First-principles data

| compound | space group | method | result |
|---|---|---|---|
| Ca2LaNi6Zn9 | P6/mmm | DFT-r2SCAN | mean Bader effective charge Q$_B$ of Ca 1.39 e; mean Bader effective charge Q$_B$ of La 1.28 e; mean Bader effective charge Q$_B$ of Ni -0.52 e; mean Bader effective charge Q$_B$ of Zn -0.11 e |
| Rb2Sr2UO6 | C2/m | DFT-r2SCAN | 2p-projected electron count per O site in the occupied bands 4.9; band center ε_2p − E$_{VBM}$ of occupied O states -1.37 eV |
| C$_{32}$H$_{28}$CuN$_4$O$_8$ | P$\bar{1}$ | r2SCAN+rVV10 shifted to the HSE06 gap | n$_∞$ 2.08; high-frequency dielectric constant ε$_∞$ 4.31; refractive index at 589 nm 2.64; double refraction at long wavelengths 0.723; Δn at 589 nm 1.468; photon energy hν at the 1 per micron onset of direct absorption 2.47 eV |
| Ca-Rh compound Ca$_2$Rh | I4/mmm | r2SCAN+rVV10 | mean Bader effective charge Q$_B$ of Ca 1.12 e; mean Bader effective charge Q$_B$ of Rh -2.24 e |
| vanadium copper aluminum carbide V$_4$CuAlC$_2$ | P$\bar{6}$m2 | DFT-r2SCAN | formation enthalpy -0.43 eV/atom |
| C$_4$H$_{16}$Cl$_2$CuN$_4$O$_8$ | P$\bar{1}$ | r2SCAN+rVV10 shifted to the HSE06 gap | n$_∞$ 1.57; high-frequency dielectric constant ε$_∞$ 2.47; refractive index at 589 nm 1.58; double refraction at long wavelengths 0.030; Δn at 589 nm 0.033; ν$_d$ 79 |
| Ti-Ir-Ga compound Ti$_2$IrGa$_3$ | P6$_3$/mmc | DFT-r2SCAN | d ln M/d ln V 2.73; bulk modulus under hydrostatic loading 139 GPa |
| barium titanium sulfide Ba$_2$TiS$_4$ | P2$_1$/c | r2SCAN+rVV10 | effective electron mass at 10° to the [101] direction 1.4 mₑ; effective electron mass at 11° to the [10$\bar{1}$] direction 3.0 mₑ; electron effective mass m$_e$* along the b direction 4.8 mₑ |
| V-Mo-Cr compound V$_2$Mo$_6$Cr | P$\bar{3}$m1 | DFT-r2SCAN | reflectivity (450 nm) 57 %; reflectivity (550 nm) 60 %; reflectivity (633 nm) 60 %; reflectivity (650 nm) 61 % |
| gallium tin iridium sulfide GaSnIrS$_2$ | Cm | DFT-r2SCAN | electron effective mass for density of states calculations 0.43 mₑ; effective density of states for electrons at T = 300 K 7.1e+18 cm^-3; energy distance from the lowest conduction band to the next 1.68 eV; effective mass of a hole (m*$_h$) 0.60 mₑ; m$_h$* (DOS) 0.69 mₑ; N$_v$ at 300 K 1.4e+19 cm^-3 |
| lanthanum nickel silicide La$_{11}$Ni$_4$Si$_6$ | C2/m | DFT-r2SCAN | La 5d PDOS at E$_F$ (states/eV/La atom) 0.70; La 4f PDOS at E$_F$ (states/eV/La atom) 0.056; Ni 3d PDOS at E$_F$ (states/eV/Ni atom) 0.29; Si 3p PDOS at E$_F$ (states/eV/Si atom) 0.20 |
| BiSb$_3$Se$_6$ | P2$_1$/m | r2SCAN+rVV10 | m$_h$* along b 0.47 mₑ; effective mass of holes at 3° to the a-axis 0.63 mₑ; m$_h$ at 3° to the (001) plane normal 2.0 mₑ |